First-principles data

We ran AMSET (r2SCAN's bands fitted to HSE06's, with spin-orbit coupling) on BeICl [Cmmm] (temperature: 300, bands: hse06, carriers: holes, doping: 19) and found that its thermoelectric power from AMSET for 10¹⁹ holes/cm³ at room temperature is 380 μV/K, its AMSET power factor S²σ at optimal hole doping at room temperature is 5.1 μW/(cm K²), its doping-optimised p-type AMSET power factor along the most favourable axis at room temperature is 9.9 μW/(cm K²), its AMSET peak σS² along the most favorable axis divided by σS² along the least favorable axis at equal p-type doping and 300 K is 37.5 and its peak p-type ZT at room temperature with an assumed lattice thermal conductivity is 0.13.

We ran AMSET in r2SCAN with spin-orbit coupling on C2CsPtRb [P3m1] (temperature: 300, carriers: holes, doping: 19) and found that its thermoelectric power from AMSET for 10¹⁹ holes/cm³ at room temperature is 502 μV/K.

We ran AMSET in r2SCAN with spin-orbit coupling on Sm2O2S [P-3m1] and found that its thermoelectric power from AMSET for 10¹⁹ holes/cm³ at room temperature is 307 μV/K.

We ran AMSET (r2SCAN's bands fitted to HSE06's, with spin-orbit coupling) on Pb2TiGeO6 [I4mm] (temperature: 300, bands: hse06, carriers: holes, doping: 19) and found that its thermoelectric power from AMSET for 10¹⁹ holes/cm³ at room temperature is 250 μV/K, its AMSET power factor S²σ at optimal hole doping at room temperature is 13.2 μW/(cm K²) and its peak p-type ZT at room temperature with an assumed lattice thermal conductivity is 0.27.

We ran AMSET in r2SCAN with spin-orbit coupling on AuCl (gold(I) chloride) [Cmme] (temperature: 300, carriers: holes, doping: 19) and found that its thermoelectric power from AMSET for 10¹⁹ holes/cm³ at room temperature is 340 μV/K.

We ran AMSET without the carriers' screening of phonons (r2SCAN's bands fitted to HSE06's, with spin-orbit coupling) on LiRhS2 [R-3m] (temperature: 300, bands: hse06, carriers: holes, doping: 19) and found that its thermoelectric power from AMSET for 10¹⁹ holes/cm³ at room temperature is 501 μV/K.

When Be2S3Zn [Pmn2_1] (temperature: 300, bands: hse06, carriers: holes, doping: 19) is calculated with AMSET (r2SCAN's bands fitted to HSE06's, with spin-orbit coupling), the thermoelectric power from AMSET for 10¹⁹ holes/cm³ at room temperature is 301 μV/K.

We ran AMSET (r2SCAN's bands fitted to HSE06's, with spin-orbit coupling) on TeO2 (tellurium dioxide) [P2_1/c] (temperature: 300, bands: hse06, carriers: holes, doping: 19) and found that its thermoelectric power from AMSET for 10¹⁹ holes/cm³ at room temperature is 281 μV/K, its AMSET power factor S²σ at optimal hole doping at room temperature is 6.7 μW/(cm K²) and its peak p-type ZT at room temperature with an assumed lattice thermal conductivity is 0.14.

We ran AMSET (r2SCAN's bands fitted to HSE06's, with spin-orbit coupling) on alpha-palladium(II) chloride and found that its thermoelectric power from AMSET for 10¹⁹ holes/cm³ at room temperature is 445 μV/K, its σ (p = 10¹⁹ cm⁻³, 300 K, AMSET) is 15 S/cm, its second-best-axis μ_p at room temperature computed with AMSET is 13 cm²/Vs, its 1/τ_POP (holes, pure crystal, 300 K) is 60.6 per ps and its fraction of hole scattering due to polar phonons in the pure crystal at room temperature is 94 %.

When BeCdGeSe4 [I-4] (temperature: 300, carriers: holes, doping: 19) is calculated with AMSET in r2SCAN with spin-orbit coupling, the thermoelectric power from AMSET for 10¹⁹ holes/cm³ at room temperature is 358 μV/K.

When vacancy-ordered layered perovskite cesium bismuth bromide (temperature: 300, bands: hse06, carriers: holes, doping: 19) is calculated with AMSET (r2SCAN's bands fitted to HSE06's, with spin-orbit coupling), the thermoelectric power from AMSET for 10¹⁹ holes/cm³ at room temperature is 413 μV/K.